gaseous c-C3F6O, name: hexafluoropropylene oxide
functional: G0W0@ωB97X-D3(BJ)//ωB97X-D3(BJ)
binding energy of occupied level 1 counted down from the HOMO, degenerate levels counted once: 13.1 eV
binding energy of occupied level 2 counted down from the HOMO, degenerate levels counted once: 13.9 eV
binding energy of occupied level 3 counted down from the HOMO, degenerate levels counted once: 15.1 eV
binding energy of occupied level 4 counted down from the HOMO, degenerate levels counted once: 16.3 eV
binding energy of occupied level 5 counted down from the HOMO, degenerate levels counted once: 16.8 eV
binding energy of occupied level 6 counted down from the HOMO, degenerate levels counted once: 17.3 eV

gaseous SnCl3Br, name: bromotrichlorotin
functional: G0W0@ωB97X-D3(BJ)//ωB97X-D3(BJ)
binding energy of occupied level 1 counted down from the HOMO, degenerate levels counted once: 11.7 eV

gaseous Mo(CO)3(PMe3), name: tricarbonyl(trimethylphosphine)molybdenum
functional: G0W0@ωB97X-D3(BJ)//ωB97X-D3(BJ)
remark: not checked against measurements
binding energy of occupied level 1 counted down from the HOMO, degenerate levels counted once: 7.3 eV
binding energy of occupied level 2 counted down from the HOMO, degenerate levels counted once: 7.4 eV
binding energy of occupied level 3 counted down from the HOMO, degenerate levels counted once: 10.0 eV
binding energy of occupied level 4 counted down from the HOMO, degenerate levels counted once: 12.4 eV
binding energy of occupied level 5 counted down from the HOMO, degenerate levels counted once: 13.5 eV
binding energy of occupied level 6 counted down from the HOMO, degenerate levels counted once: 14.0 eV

gaseous InBr3(C2H4), name: tribromo(ethylene)indium
functional: G0W0@ωB97X-D3(BJ)//ωB97X-D3(BJ)
binding energy of occupied level 1 counted down from the HOMO, degenerate levels counted once: 10.6 eV

gaseous hfac, name: the neutral radical of the hexafluoroacetylacetonato ligand
functional: G0W0@ωB97X-D3(BJ)//ωB97X-D3(BJ)
remark: not checked against measurements
binding energy of occupied level 1 counted down from the HOMO, degenerate levels counted once: 11.6 eV
binding energy of occupied level 2 counted down from the HOMO, degenerate levels counted once: 11.6 eV
binding energy of occupied level 3 counted down from the HOMO, degenerate levels counted once: 12.1 eV
binding energy of occupied level 4 counted down from the HOMO, degenerate levels counted once: 12.4 eV
binding energy of occupied level 5 counted down from the HOMO, degenerate levels counted once: 14.7 eV
binding energy of occupied level 6 counted down from the HOMO, degenerate levels counted once: 15.4 eV

gaseous Y(OMe), name: methoxoyttrium
functional: G0W0@ωB97X-D3(BJ)//ωB97X-D3(BJ)
remark: not checked against measurements
binding energy of occupied level 1 counted down from the HOMO, degenerate levels counted once: 5.9 eV
binding energy of occupied level 2 counted down from the HOMO, degenerate levels counted once: 10.9 eV
binding energy of occupied level 3 counted down from the HOMO, degenerate levels counted once: 15.1 eV
binding energy of occupied level 4 counted down from the HOMO, degenerate levels counted once: 15.5 eV
binding energy of occupied level 5 counted down from the HOMO, degenerate levels counted once: 21.9 eV
binding energy of occupied level 6 counted down from the HOMO, degenerate levels counted once: 29.5 eV

gaseous Sb(SiMe3)2, name: bis(trimethylsilyl)antimony
functional: G0W0@ωB97X-D3(BJ)//ωB97X-D3(BJ)
remark: not checked against measurements
binding energy of occupied level 1 counted down from the HOMO, degenerate levels counted once: 7.7 eV
binding energy of occupied level 2 counted down from the HOMO, degenerate levels counted once: 8.1 eV
binding energy of occupied level 3 counted down from the HOMO, degenerate levels counted once: 8.4 eV
binding energy of occupied level 4 counted down from the HOMO, degenerate levels counted once: 8.8 eV
binding energy of occupied level 5 counted down from the HOMO, degenerate levels counted once: 9.0 eV
binding energy of occupied level 6 counted down from the HOMO, degenerate levels counted once: 10.9 eV

gaseous IrOI2, name: diiodooxoiridium
functional: G0W0@ωB97X-D3(BJ)//ωB97X-D3(BJ)
remark: not checked against measurements
binding energy of occupied level 1 counted down from the HOMO, degenerate levels counted once: 8.9 eV
binding energy of occupied level 2 counted down from the HOMO, degenerate levels counted once: 9.1 eV
binding energy of occupied level 3 counted down from the HOMO, degenerate levels counted once: 9.2 eV
binding energy of occupied level 4 counted down from the HOMO, degenerate levels counted once: 9.7 eV
binding energy of occupied level 5 counted down from the HOMO, degenerate levels counted once: 10.0 eV
binding energy of occupied level 6 counted down from the HOMO, degenerate levels counted once: 10.2 eV

gaseous WF4, name: tungsten tetrafluoride
functional: G0W0@ωB97X-D3(BJ)//ωB97X-D3(BJ)
remark: not checked against measurements
binding energy of occupied level 1 counted down from the HOMO, degenerate levels counted once: 9.6 eV
binding energy of occupied level 2 counted down from the HOMO, degenerate levels counted once: 15.4 eV
binding energy of occupied level 3 counted down from the HOMO, degenerate levels counted once: 16.0 eV
binding energy of occupied level 4 counted down from the HOMO, degenerate levels counted once: 16.5 eV
binding energy of occupied level 5 counted down from the HOMO, degenerate levels counted once: 17.1 eV
binding energy of occupied level 6 counted down from the HOMO, degenerate levels counted once: 18.3 eV

gaseous NBr2, name: nitrogen dibromide
functional: G0W0@ωB97X-D3(BJ)//ωB97X-D3(BJ)
remark: not checked against measurements
binding energy of occupied level 1 counted down from the HOMO, degenerate levels counted once: 10.0 eV
binding energy of occupied level 2 counted down from the HOMO, degenerate levels counted once: 10.6 eV
binding energy of occupied level 3 counted down from the HOMO, degenerate levels counted once: 10.9 eV
binding energy of occupied level 4 counted down from the HOMO, degenerate levels counted once: 11.0 eV
binding energy of occupied level 5 counted down from the HOMO, degenerate levels counted once: 11.7 eV
binding energy of occupied level 6 counted down from the HOMO, degenerate levels counted once: 13.0 eV

gaseous Rh(Me-amd)(C2H4)2, name: (N,N'-dimethylacetamidinato)bis(ethylene)rhodium
functional: G0W0@ωB97X-D3(BJ)//ωB97X-D3(BJ)
remark: not checked against measurements
binding energy of occupied level 1 counted down from the HOMO, degenerate levels counted once: 7.2 eV
binding energy of occupied level 2 counted down from the HOMO, degenerate levels counted once: 7.5 eV
binding energy of occupied level 3 counted down from the HOMO, degenerate levels counted once: 8.1 eV
binding energy of occupied level 4 counted down from the HOMO, degenerate levels counted once: 8.8 eV
binding energy of occupied level 5 counted down from the HOMO, degenerate levels counted once: 9.7 eV
binding energy of occupied level 6 counted down from the HOMO, degenerate levels counted once: 9.8 eV

gaseous Ni(OMe), name: methoxonickel
functional: G0W0@ωB97X-D3(BJ)//ωB97X-D3(BJ)
remark: not checked against measurements
binding energy of occupied level 1 counted down from the HOMO, degenerate levels counted once: 7.8 eV
binding energy of occupied level 2 counted down from the HOMO, degenerate levels counted once: 8.6 eV
binding energy of occupied level 3 counted down from the HOMO, degenerate levels counted once: 8.7 eV
binding energy of occupied level 4 counted down from the HOMO, degenerate levels counted once: 9.0 eV
binding energy of occupied level 5 counted down from the HOMO, degenerate levels counted once: 9.1 eV
binding energy of occupied level 6 counted down from the HOMO, degenerate levels counted once: 9.3 eV

gaseous ZnEt(NEtMe), name: ethyl(ethylmethylamido)zinc
functional: G0W0@ωB97X-D3(BJ)//ωB97X-D3(BJ)
binding energy of occupied level 1 counted down from the HOMO, degenerate levels counted once: 7.7 eV

gaseous TaF3, name: tantalum trifluoride
functional: G0W0@ωB97X-D3(BJ)//ωB97X-D3(BJ)
remark: not checked against measurements
binding energy of occupied level 1 counted down from the HOMO, degenerate levels counted once: 7.9 eV
binding energy of occupied level 2 counted down from the HOMO, degenerate levels counted once: 16.0 eV
binding energy of occupied level 3 counted down from the HOMO, degenerate levels counted once: 16.4 eV
binding energy of occupied level 4 counted down from the HOMO, degenerate levels counted once: 17.5 eV
binding energy of occupied level 5 counted down from the HOMO, degenerate levels counted once: 36.5 eV
binding energy of occupied level 6 counted down from the HOMO, degenerate levels counted once: 37.4 eV

gaseous ZnMeBr, name: bromo(methyl)zinc
functional: G0W0@ωB97X-D3(BJ)//ωB97X-D3(BJ)
binding energy of occupied level 1 counted down from the HOMO, degenerate levels counted once: 10.6 eV

gaseous MoCl(OMe), name: chloro(methoxo)molybdenum
functional: G0W0@ωB97X-D3(BJ)//ωB97X-D3(BJ)
remark: not checked against measurements
binding energy of occupied level 1 counted down from the HOMO, degenerate levels counted once: 8.0 eV
binding energy of occupied level 2 counted down from the HOMO, degenerate levels counted once: 8.4 eV
binding energy of occupied level 3 counted down from the HOMO, degenerate levels counted once: 9.3 eV
binding energy of occupied level 4 counted down from the HOMO, degenerate levels counted once: 11.0 eV
binding energy of occupied level 5 counted down from the HOMO, degenerate levels counted once: 11.2 eV
binding energy of occupied level 6 counted down from the HOMO, degenerate levels counted once: 11.3 eV

gaseous OsMe3, name: trimethylosmium
functional: G0W0@ωB97X-D3(BJ)//ωB97X-D3(BJ)
remark: not checked against measurements
binding energy of occupied level 1 counted down from the HOMO, degenerate levels counted once: 7.1 eV
binding energy of occupied level 2 counted down from the HOMO, degenerate levels counted once: 7.6 eV
binding energy of occupied level 3 counted down from the HOMO, degenerate levels counted once: 8.3 eV
binding energy of occupied level 4 counted down from the HOMO, degenerate levels counted once: 10.8 eV
binding energy of occupied level 5 counted down from the HOMO, degenerate levels counted once: 11.3 eV
binding energy of occupied level 6 counted down from the HOMO, degenerate levels counted once: 13.5 eV

gaseous CF3NO, name: trifluoronitrosomethane
functional: G0W0@ωB97X-D3(BJ)//ωB97X-D3(BJ)
binding energy of occupied level 1 counted down from the HOMO, degenerate levels counted once: 11.1 eV
binding energy of occupied level 2 counted down from the HOMO, degenerate levels counted once: 16.4 eV
binding energy of occupied level 3 counted down from the HOMO, degenerate levels counted once: 16.8 eV
binding energy of occupied level 4 counted down from the HOMO, degenerate levels counted once: 17.5 eV
binding energy of occupied level 5 counted down from the HOMO, degenerate levels counted once: 18.0 eV

gaseous BiI3, name: bismuth triiodide
functional: G0W0@ωB97X-D3(BJ)//ωB97X-D3(BJ)
binding energy of occupied level 1 counted down from the HOMO, degenerate levels counted once: 9.5 eV

gaseous FeCp(SiH3)(CO), name: carbonyl(cyclopentadienyl)(silyl)iron
functional: G0W0@ωB97X-D3(BJ)//ωB97X-D3(BJ)
remark: not checked against measurements
binding energy of occupied level 1 counted down from the HOMO, degenerate levels counted once: 8.1 eV
binding energy of occupied level 2 counted down from the HOMO, degenerate levels counted once: 8.1 eV
binding energy of occupied level 3 counted down from the HOMO, degenerate levels counted once: 8.2 eV
binding energy of occupied level 4 counted down from the HOMO, degenerate levels counted once: 8.6 eV
binding energy of occupied level 5 counted down from the HOMO, degenerate levels counted once: 8.8 eV
binding energy of occupied level 6 counted down from the HOMO, degenerate levels counted once: 9.5 eV

gaseous SiMe2(SiH3), name: dimethyl(silyl)silicon
functional: G0W0@ωB97X-D3(BJ)//ωB97X-D3(BJ)
remark: not checked against measurements
binding energy of occupied level 1 counted down from the HOMO, degenerate levels counted once: 7.6 eV
binding energy of occupied level 2 counted down from the HOMO, degenerate levels counted once: 10.1 eV
binding energy of occupied level 3 counted down from the HOMO, degenerate levels counted once: 10.4 eV
binding energy of occupied level 4 counted down from the HOMO, degenerate levels counted once: 11.3 eV
binding energy of occupied level 5 counted down from the HOMO, degenerate levels counted once: 12.4 eV
binding energy of occupied level 6 counted down from the HOMO, degenerate levels counted once: 14.1 eV

gaseous PdMe, name: methylpalladium
functional: G0W0@ωB97X-D3(BJ)//ωB97X-D3(BJ)
remark: not checked against measurements
binding energy of occupied level 1 counted down from the HOMO, degenerate levels counted once: 7.8 eV
binding energy of occupied level 2 counted down from the HOMO, degenerate levels counted once: 8.8 eV
binding energy of occupied level 3 counted down from the HOMO, degenerate levels counted once: 9.3 eV
binding energy of occupied level 4 counted down from the HOMO, degenerate levels counted once: 9.4 eV
binding energy of occupied level 5 counted down from the HOMO, degenerate levels counted once: 10.3 eV
binding energy of occupied level 6 counted down from the HOMO, degenerate levels counted once: 11.3 eV

gaseous TeCl(NEt2), name: chloro(diethylamido)tellurium
functional: G0W0@ωB97X-D3(BJ)//ωB97X-D3(BJ)
binding energy of occupied level 1 counted down from the HOMO, degenerate levels counted once: 8.1 eV

gaseous WH2Cl2, name: dichlorodihydridotungsten
functional: G0W0@ωB97X-D3(BJ)//ωB97X-D3(BJ)
remark: not checked against measurements
binding energy of occupied level 1 counted down from the HOMO, degenerate levels counted once: 8.5 eV
binding energy of occupied level 2 counted down from the HOMO, degenerate levels counted once: 9.0 eV
binding energy of occupied level 3 counted down from the HOMO, degenerate levels counted once: 12.0 eV
binding energy of occupied level 4 counted down from the HOMO, degenerate levels counted once: 12.3 eV
binding energy of occupied level 5 counted down from the HOMO, degenerate levels counted once: 12.3 eV
binding energy of occupied level 6 counted down from the HOMO, degenerate levels counted once: 12.5 eV

gaseous ReCl3, name: rhenium trichloride
functional: G0W0@ωB97X-D3(BJ)//ωB97X-D3(BJ)
remark: not checked against measurements
binding energy of occupied level 1 counted down from the HOMO, degenerate levels counted once: 8.9 eV
binding energy of occupied level 2 counted down from the HOMO, degenerate levels counted once: 9.8 eV
binding energy of occupied level 3 counted down from the HOMO, degenerate levels counted once: 10.2 eV
binding energy of occupied level 4 counted down from the HOMO, degenerate levels counted once: 11.3 eV
binding energy of occupied level 5 counted down from the HOMO, degenerate levels counted once: 11.5 eV
binding energy of occupied level 6 counted down from the HOMO, degenerate levels counted once: 11.9 eV

gaseous BFI, name: fluoroiodoboron
functional: G0W0@ωB97X-D3(BJ)//ωB97X-D3(BJ)
remark: not checked against measurements
binding energy of occupied level 1 counted down from the HOMO, degenerate levels counted once: 9.0 eV
binding energy of occupied level 2 counted down from the HOMO, degenerate levels counted once: 10.6 eV
binding energy of occupied level 3 counted down from the HOMO, degenerate levels counted once: 10.8 eV
binding energy of occupied level 4 counted down from the HOMO, degenerate levels counted once: 10.8 eV
binding energy of occupied level 5 counted down from the HOMO, degenerate levels counted once: 13.5 eV
binding energy of occupied level 6 counted down from the HOMO, degenerate levels counted once: 14.3 eV

gaseous RhF2Cl, name: chlorodifluororhodium
functional: G0W0@ωB97X-D3(BJ)//ωB97X-D3(BJ)
remark: not checked against measurements
binding energy of occupied level 1 counted down from the HOMO, degenerate levels counted once: 10.9 eV
binding energy of occupied level 2 counted down from the HOMO, degenerate levels counted once: 11.2 eV
binding energy of occupied level 3 counted down from the HOMO, degenerate levels counted once: 11.4 eV
binding energy of occupied level 4 counted down from the HOMO, degenerate levels counted once: 11.6 eV
binding energy of occupied level 5 counted down from the HOMO, degenerate levels counted once: 11.9 eV
binding energy of occupied level 6 counted down from the HOMO, degenerate levels counted once: 12.0 eV

gaseous CHClI2, name: chlorodiiodomethane
functional: G0W0@ωB97X-D3(BJ)//ωB97X-D3(BJ)
binding energy of occupied level 1 counted down from the HOMO, degenerate levels counted once: 9.6 eV
binding energy of occupied level 2 counted down from the HOMO, degenerate levels counted once: 10.1 eV
binding energy of occupied level 3 counted down from the HOMO, degenerate levels counted once: 10.5 eV
binding energy of occupied level 4 counted down from the HOMO, degenerate levels counted once: 11.5 eV
binding energy of occupied level 5 counted down from the HOMO, degenerate levels counted once: 11.9 eV
binding energy of occupied level 6 counted down from the HOMO, degenerate levels counted once: 14.3 eV

gaseous PH2(OSiMe3), name: (trimethylsiloxy)phosphine
functional: G0W0@ωB97X-D3(BJ)//ωB97X-D3(BJ)
binding energy of occupied level 1 counted down from the HOMO, degenerate levels counted once: 9.6 eV
binding energy of occupied level 2 counted down from the HOMO, degenerate levels counted once: 10.7 eV
binding energy of occupied level 3 counted down from the HOMO, degenerate levels counted once: 11.0 eV
binding energy of occupied level 4 counted down from the HOMO, degenerate levels counted once: 12.0 eV
binding energy of occupied level 5 counted down from the HOMO, degenerate levels counted once: 13.2 eV
binding energy of occupied level 6 counted down from the HOMO, degenerate levels counted once: 13.8 eV

gaseous FeBr(CO)3, name: bromotricarbonyliron
functional: G0W0@ωB97X-D3(BJ)//ωB97X-D3(BJ)
remark: not checked against measurements; a ground state's spin is unsure
binding energy of occupied level 1 counted down from the HOMO, degenerate levels counted once: 8.5 eV
binding energy of occupied level 2 counted down from the HOMO, degenerate levels counted once: 8.7 eV
binding energy of occupied level 3 counted down from the HOMO, degenerate levels counted once: 8.8 eV
binding energy of occupied level 4 counted down from the HOMO, degenerate levels counted once: 9.1 eV
binding energy of occupied level 5 counted down from the HOMO, degenerate levels counted once: 9.2 eV
binding energy of occupied level 6 counted down from the HOMO, degenerate levels counted once: 9.4 eV

gaseous BCl2(NSi2H6), name: dichloro(disilylamino)borane
functional: G0W0@ωB97X-D3(BJ)//ωB97X-D3(BJ)
binding energy of occupied level 1 counted down from the HOMO, degenerate levels counted once: 10.9 eV
binding energy of occupied level 2 counted down from the HOMO, degenerate levels counted once: 11.5 eV
binding energy of occupied level 3 counted down from the HOMO, degenerate levels counted once: 12.0 eV
binding energy of occupied level 4 counted down from the HOMO, degenerate levels counted once: 12.4 eV
binding energy of occupied level 5 counted down from the HOMO, degenerate levels counted once: 12.6 eV
binding energy of occupied level 6 counted down from the HOMO, degenerate levels counted once: 12.9 eV

gaseous TaO(OH)(OtBu)2, name: bis(tert-butoxo)(hydroxo)oxotantalum
functional: G0W0@ωB97X-D3(BJ)//ωB97X-D3(BJ)
remark: not checked against measurements
binding energy of occupied level 1 counted down from the HOMO, degenerate levels counted once: 10.2 eV
binding energy of occupied level 2 counted down from the HOMO, degenerate levels counted once: 10.6 eV
binding energy of occupied level 3 counted down from the HOMO, degenerate levels counted once: 10.9 eV
binding energy of occupied level 4 counted down from the HOMO, degenerate levels counted once: 11.3 eV
binding energy of occupied level 5 counted down from the HOMO, degenerate levels counted once: 11.9 eV
binding energy of occupied level 6 counted down from the HOMO, degenerate levels counted once: 12.5 eV